Pb6Se4S [C2] / HSE06 / energy of mixing from Pb6S5 and Pb6Se5 in the C2/m structure 5.125 meV/atom